Simulation summary

* interstitial O in non-crystalline In-Ga oxide of metal ratio In:Ga = 2:1, charge -1, with O bonded to Ga at 2.03 Å, In at 2.22 Å, In at 2.28 Å, In at 2.43 Å: DFT-r2SCAN (remark: a learned potential made the glass; a lower form of another sort isn't counted) net charge on that O (Bader partitioning) -1.06 e